## Fe2Ni2O (Cmmm), +0.75% uniaxial strain along [001]
PBEsol results
lattice constant a: 6.172 Å
lattice constant b: 6.567 Å
lattice constant c: 2.615 Å
density: 7.680 g/cm³
mean distance to the nearest neighbour: 1.967 Å
shortest distance from Ni to its first shell of neighbours: 1.913 Å